DFT results

* a single Cu adatom on Ta(110) under 3% of biaxial compression: r²SCAN+rVV10 d$_{min}$(adatom–Ta) at the saddle point of the lowest-energy hopping path 2.52 Å, height above the topmost atom of the clean surface at the saddle point of the lowest-barrier hop 2.02 Å, Bader charge at the saddle point for the most favorable hop -0.38 e, absolute Hirshfeld spin moment of the adatom at the saddle point of the easiest hop 0.00 Bohr magnetons